Computed values

## In2Al5As7 in #160, in the unit cell of In2Al5P7
HSE06 results
calculated band gap: 1.41 eV